DFT results

C2/m β-Ga2O3 with 4.17% Te-for-Ga substitution (1.6×10²¹ dopants per cm³), periodic array of neutral dopants, site beside 6 O, at the undoped r2SCAN lattice, site symmetry m, no spin-orbit coupling | HSE06 on r2SCAN geometries (remark: not checked against measurements; another form is close in energy, and other methods may prefer it) | computed minimum filled-to-empty band gap E_gap of the doped material across the Brillouin-zone sampling points: 0.855 eV
bulk AlN (P63mc) in which yttrium occupies 2.78% of the aluminum positions (impurity density 1.3×10²¹ cm⁻³), periodic array of neutral dopants, at the undoped r2SCAN lattice, no spin-orbit coupling | HSE06 on r2SCAN geometries (remark: not checked against measurements; other states lie between the host-like edges) | computed minimum filled-to-empty band gap E_gap of the doped material across the Brillouin-zone sampling points: 5.501 eV